First-principles data

[rev-vdW-DF2] Hf3CrSe8 in P-3m1: magnetic moment = 0.2 μB/atom
[LDA] Mn4Co3Pt in P4/mmm, on the lattice of Mn4Co3Ni: magnetic moment = 2.0 μB/atom
[SCAN+rVV10] O in P42/mnm: magnetic moment = 1.0 μB/atom
[WC] Ag3 Au1 Co3 Rh1 in P-4m2: magnetic moment = 0.8 μB/atom
[GGA-PBEsol] Cu1 Fe2 Ni3 in P4/mmm, +1.5% biaxial strain in the (110) plane: magnetic moment = 1.1 μB/atom
[LDA] Al1 Co3 Sc2 in P6_3/mmc, on the lattice of Sc2Co3In: magnetic moment = 0.4 μB/atom
[HSE] Sr2CaIrO6 in P21/c (remark: not the ground state): magnetic moment = 0.3 μB/atom
[SOGGA] Co2 Pd1 Pt1 in Pmmm, on the lattice of Co2PtCu: magnetic moment = 1.1 μB/atom
[AM05] S1 Te1 V1 in I2_12_12_1: magnetic moment = 0.3 μB/atom
[LDA] Mo2Ag2CoAl3 in P4mm: magnetic moment = 0.2 μB/atom
[WC] manganese monotelluride in P6_3/mmc, +2% biaxial strain in the (0001) plane: magnetic moment = 0.0 μB/atom
[GGA-PBEsol] Ir1 Mn1 Ru1 Ti1 in P4_2/mmc: magnetic moment = 1.0 μB/atom
[r2SCAN+rVV10] S8 V1 W3 in P-6m2: magnetic moment = 0.1 μB/atom
[GGA-PBEsol] C1 Cr1 Fe2 Sn1 in P4/mmm, -1% biaxial strain in the (001) plane: magnetic moment = 0.5 μB/atom
[PBEsol+SOC] gadolinium copper oxide in I4/mmm: magnetic moment = 2.0 μB/atom
[LAK] Ag5 Mg4 Ti1 in P4/mmm: magnetic moment = 0.1 μB/atom
[r²SCAN] CoMn2VO6 in R3: magnetic moment = 0.2 μB/atom
[r²SCAN] Co1 Fe3 Ni1 Pd1 in P4mm: magnetic moment = 2.0 μB/atom
[GGA-PBEsol] FeMg6Ge2 in P-62m, -1.5% biaxial strain in the (11-20) plane: magnetic moment = 0.2 μB/atom
[GGA-PBEsol] Ir3 Ru13 in P4/mmm: magnetic moment = 0.5 μB/atom
[r²SCAN] Mn4 Ni5 in I4/mmm, +1.5% biaxial strain in the (001) plane (remark: not the ground state): magnetic moment = 2.0 μB/atom
[PBEsol+U+SOC] praseodymium oxysulphide in P-3m1, +1.5% biaxial strain in the (11-20) plane: magnetic moment = 0.8 μB/atom
[r2SCAN+rVV10] TaW4Co4 in I4/mmm, on the lattice of TaW4Mo4: magnetic moment = 0.9 μB/atom
[MS-B86bl] Co2 Mn1 Ni6 in C2/m: magnetic moment = 1.2 μB/atom
[MS1] Fe8 Mn1 Ni3 in Pmmm: magnetic moment = 2.3 μB/atom
[BEEF-vdW] lanthanum pentanickel in P6/mmm, on the lattice of PuNi5: magnetic moment = 0.2 μB/atom
[GGA-PBEsol] Fe1 Pt1 Rh1 V1 in Pmmm, at 6 GPa (remark: doubtful): magnetic moment = 0.4 μB/atom
[r²SCAN] MnAg3 in P4/mmm: magnetic moment = 0.0 μB/atom
[r2SCAN+rVV10] Cr2OSBr2 in Pmmn, at 0.5 GPa: magnetic moment = 1.0 μB/atom
[PBEsol+SOC] Ni4 Pt1 in I4/m, +2.4% biaxial strain in the (001) plane: magnetic moment = 0.6 μB/atom
[HISS] Ruddlesden–Popper SRO327 in I4/mmm: magnetic moment = 0.3 μB/atom
[WC] Ga8 Hf1 Mn3 in P3m1, at 1.5 GPa: magnetic moment = 0.8 μB/atom